First-principles data

[r2SCAN+rVV10] Cd(IO3)2 (P2_1/c): shear modulus μ = 25.9 GPa, E-modulus = 63.6 GPa
[r2SCAN meta-GGA] ZrNb2C3 (P-3m1): shear modulus μ = 204 GPa, E-modulus = 493 GPa
[r2SCAN meta-GGA] Cr9C7N2 (Amm2): shear modulus μ = 284 GPa, E-modulus = 678 GPa
[DFT (PBEsol)] Ho4Sb3 (I4/mmm): shear modulus μ = 37 GPa, E-modulus = 93 GPa